Calculated properties

[DFT-PBE] NaCu2Se2 (I4/mmm): energy of formation = -0.45 eV/atom
[r²SCAN+rVV10] NdKTe₄ (P4/nbm, #125): energy of formation = -1.14 eV/atom
[r²SCAN+rVV10] Ba₂OTe (P4/nmm, #129): energy of formation = -2.52 eV/atom
[DFT (r2SCAN)] barium fluorotitanate (R-3m, #166): energy of formation = -3.97 eV/atom